Computed values

pristine C54 TiSi$_{2}$(001), surface Si atom (bonded to 4 Ti, and to 2 C and W of the adsorbate; 0.2 Å above the adsorbate-free surface's top heavy atom) beside intact adsorbed W(CO)6, θ = 0.64 nm⁻² by r2SCAN+rVV10 (remark: the thin slab distorts; the surface is metastable, as it has a lower form; at best metastable, as a reacted form is lower) → minimum Si–Ti bond length 2.63 Å, largest bond length d(Si–Ti) 2.88 Å, min. Si-C bond length (C in adsorbate) 1.98 Å, largest Si(surface)–C(adsorbate) bond distance 2.03 Å, substrate–adsorbate bond distance d(Si–W) 2.67 Å